DFT results

2×1-reconstructed clean Si(001), reaction SbH3(g) → SbH2* + H* (dissociative adsorption; SbH2 goes to the Ge atom and H to the Si atom) at neighbouring atoms of two dimers in one row (bare Si and bare Ge), 2.36 nm² cell / r2SCAN+rVV10 / Sb-Ge internuclear distance across the new bond in the optimized product structure 2.64 Å / H-Si internuclear distance across the new bond in the optimized product structure 1.49 Å
otherwise H-terminated Ge(110), reaction SbH3(g) → SbH2* + H* (dissociative adsorption) at two bonded surface atoms (bare Ge and bare Ge), 1.36 nm² cell / r2SCAN+rVV10 / Sb-Ge internuclear distance across the new bond in the optimized product structure 2.66 Å / H-Ge internuclear distance across the new bond in the optimized product structure 1.54 Å